First-principles data

Task: estimate the transition-state theory on r2SCAN+rVV10 result for the reaction [C5H7O2]* + Ru(cymene)(chd) → [C5H7O2]Ru(cymene)* + chd (Ru(cymene)(chd) = (1,3-cyclohexadiene)(p-cymene)ruthenium) at a full inhibitor layer of acetylacetone (enol) (bound by Hacac → C5H7O2* + ½ H2; 3.4 per nm²), less one molecule per cell, on bare TiN(100) surface (A = 1.78 nm², P = 10 Pa) (remark: not checked against measurements; a higher saddle may lie on the way; from a constrained structure, not a true saddle; with estimated vibrations).
Answer: log10 of the probability of reaction per gas-surface collision at 250 °C -28.1

Task: estimate the transition-state theory on optB88-vdW//r2SCAN+rVV10 result for the reaction [C4H9Si]H* + Hf(NMe2)4 → [C4H9Si]Hf(NMe2)3* + HNMe2 (Hf(NMe2)4 = tetrakis(dimethylamido)hafnium) at a full inhibitor layer of butylsilane (bound by SiH3(nBu) → SiC4H10* + H2; 6.3 per nm²), less one molecule per cell, on clean Ru(0001) (A = 1.57 nm², P = 10 Pa) (remark: not checked against measurements; from a constrained structure, not a true saddle; the reference layer relaxed to a lower form; with estimated vibrations).
Answer: decadic logarithm of the rate coefficient in s⁻¹ for reaction out of the adsorbed state at 250 °C -69.4

Task: estimate the transition-state theory on optB88-vdW//r2SCAN+rVV10 result for the reaction Ru(PhEt)(Et-chd) → Ru(PhEt)* + Et-chd (Ru(PhEt)(Et-chd) = (1-ethyl-1,4-cyclohexadiene)(ethylbenzene)ruthenium) at a full inhibitor layer of (dimethylamino)trimethylsilane (bound by SiMe3(NMe2) + H* → SiC3H9* + C2H7N; 2.8 per nm²), less one molecule per cell, on amorphous SiO2 with 4.1 OH/nm² (A = 1.45 nm², P = 10 Pa) (remark: not checked against measurements; from a constrained structure, not a true saddle; one patch of a glass that a learned potential made; the constraint may raise the top; the slab has a lower form; the true top may be higher; with estimated vibrations).
Answer: decadic logarithm of the rate coefficient in s⁻¹ for reaction out of the adsorbed state at 250 °C -12.4

Q: What does transition-state theory on optB88-vdW//r2SCAN+rVV10 give for the reaction HfCl4 → HfCl3* + Cl* at a full inhibitor layer of butylsilane (bound by SiH3(nBu) → SiC4H11* + ½ H2; 4.7 per nm²), less one molecule per cell, on clean W(110) (A = 1.48 nm², P = 10 Pa) (remark: not checked against measurements; from a constrained structure, not a true saddle; other bonds change too; the reference layer relaxed to a lower form; the top may be a constrained point on the way into the layer; with estimated vibrations)?
A: The log10(r_net / s⁻¹) per site at 150 °C, competing reactions neglected is 0.2, the log10(r_net / s⁻¹) per site at 250 °C, competing reactions neglected is 0.0 and the log10(r_net / s⁻¹) per site at 350 °C, competing reactions neglected is -0.1.

Task: estimate the transition-state theory on HSE06-D3(BJ)//r2SCAN+rVV10 result for the reaction O-H* + HfCl4 → O-HfCl3* + HCl at a full inhibitor layer of phenylphosphonic acid (bound by PhPO3H2 + OH* → PC6H5O3* + H* + H2O; 3.3 per nm²) on amorphous HfO2 with 6.7 OH/nm² (A = 1.19 nm², P = 10 Pa) (remark: not checked against measurements; an unconfirmed saddle; one patch of a glass that a learned potential made; with estimated vibrations).
Answer: Arrhenius activation energy Ea with the adsorbed state as initial state, T = 250 °C 1.06 eV, decadic logarithm of the rate coefficient in s⁻¹ for reaction out of the adsorbed state at 250 °C 2.9, lg(k_rev/s⁻¹), T = 250 °C 4.8 and log10 of the probability of reaction per gas-surface collision at 250 °C -4.1

Task: estimate the transition-state theory on optB88-vdW//r2SCAN+rVV10 result for the reaction SiH2(NEt2)2 → C8H21N2Si* + H* (by C-H scission; SiH2(NEt2)2 = bis(diethylamino)silane) at a full inhibitor layer of butanethiol (bound by BuSH → C4H9S* + ½ H2; 6.1 per nm²), less one molecule per cell, on clean Cu(111) (A = 1.48 nm², P = 10 Pa) (remark: not checked against measurements; an unconfirmed saddle; with estimated vibrations).
Answer: Arrhenius activation energy Ea with the adsorbed state as initial state, T = 250 °C 2.38 eV, decadic logarithm of the rate coefficient in s⁻¹ for reaction out of the adsorbed state at 250 °C -10.6, lg(k_rev/s⁻¹), T = 250 °C 8.5 and log10 of the probability of reaction per gas-surface collision at 250 °C -21.5